mTASK gives the (001) surface of Ta8Au in I4/mmm (6.8 Å film) an electronic DOS in a window of about ±0.2 eV centered on the Fermi energy of 0.934 states/eV per atom. LDA predicts that Ir2B3(10-10) surface in P63/mmc, #194 (d_slab = 10.7 Å) has an electronic DOS in a window of about ±0.2 eV centered on the Fermi energy of 0.258 states/eV per atom. HSE06 predicts that the (001) surface of Ti3Rh2Pt2 in C2/m (12.6 Å film) has an electronic DOS in a window of about ±0.2 eV centered on the Fermi energy of 0.488 states/eV per atom. r²SCAN predicts that TaVWSi6 in Fmm2 has an electronic DOS in a window of about ±0.2 eV centered on the Fermi energy of 0.284 states/eV per atom.